DFT results

| Compound | System | Theory | r(Nb–H) for the bond being broken [Å] | Nb–H Mayer BO (bond being broken) | Bond-forming Nb···Si distance [Å] | MBO of the forming Nb–Si bond | Bond-forming Si···H distance [Å] | MBO of the forming Si–H bond |
|---|---|---|---|---|---|---|---|---|
| transition state of the gas-phase insertion NbH3Cp2 + SiCl2 → NbH2(SiHCl2)Cp2 | on the singlet surface | ωB97X-D3(BJ) | 1.85 | 0.44 | 2.77 | 0.70 | 1.62 | 0.49 |